1. CoGa3 (space group P42/mnm): r2SCAN meta-GGA bulk modulus B 114 GPa
2. monoclinic BaCuN (space group C2/c): r2SCAN meta-GGA bulk modulus B 58 GPa
3. triclinic MnAl$_{31}$O$_{48}$ (space group P1): r2SCAN meta-GGA bulk modulus B 255 GPa
4. rutile FeO$_{2}$: r2SCAN meta-GGA bulk modulus B 139 GPa
5. rhombohedral ZnIn$_{2}$SnO$_{6}$ (space group R3): r2SCAN meta-GGA bulk modulus B 164 GPa
6. tetragonal GdTaGe (space group P4/nmm): r2SCAN meta-GGA bulk modulus B 108 GPa
7. orthorhombic SrTeO$_{4}$ (space group Pbcn): r2SCAN meta-GGA bulk modulus B 83 GPa
8. tetragonal Mg$_{3}$ZrCd$_{4}$ (space group P4/mmm): r2SCAN+rVV10 bulk modulus B 65 GPa